First-principles data

LAK predicts that a Ru vacancy in a stack of amorphous Al2O3 between Ru(0001) electrodes (4.2 Å inside the electrode from interface 1, at a site bonded to 12 Ru, 10.5×10¹³ per cm²) (remark: one site in one model; only its sign was checked against measurements) has a shift of the electron barrier (positive if the effective work function rises) of 0.00 eV.

LAK predicts that interstitial F in a stack of amorphous Ta2O5 between TiN(001) electrodes with 5.2 more O per nm² (2.0 Å from the electrode's outer plane at interface 1, 8.6×10¹³ per cm²) (remark: one site in one model; only its sign was checked against measurements) has a shift of the electron barrier (positive if the effective work function rises) of 0.17 eV.

PBEsol predicts that a Ti vacancy in a stack of amorphous HfO2 between TiN(001) electrodes (electrode side of interface 1, 4.2 Å from the interface, 6 N neighbours, 8.6×10¹³ /cm²) (remark: one site in one model; only its sign was checked against measurements) has a shift of the electron barrier (positive if the effective work function rises) of -0.01 eV.

HSE06 gives F on O's site in a stack of monoclinic HfO2(001) between Ti3AlC(001) electrodes (5.4 Å from the electrode's outer plane at interface 1, in the monoclinic HfO2, at a site bonded to 3 Hf, 7.5×10¹³ per cm²) (remark: one site in one model; run without spin; only its sign was checked against measurements) a shift of the electron barrier (positive if the effective work function rises) of 0.12 eV.